Calculated properties

At the PBEsol level, ordered Mg0.25Zn0.75S0.75Se0.25 [Cm] shows an a-axis lattice constant of 14.37 angstrom, a cell parameter along the b axis of 3.890 angstrom, a lattice constant c of 6.726 angstrom, a calculated density of 3.942 g/cm^3, an average nearest-neighbor distance of 2.351 angstrom and a lattice angle β of the conventional cell of 117.5 °.

According to r2SCAN, AlIn3NAs3 [P3m1] has an a-axis lattice constant of 4.042 angstrom, a lattice constant c of 13.33 angstrom, a calculated density of 5.372 g/cm^3, an average nearest-neighbor distance of 2.403 angstrom and a maximum first-shell In–neighbour separation r_max of 2.656 angstrom.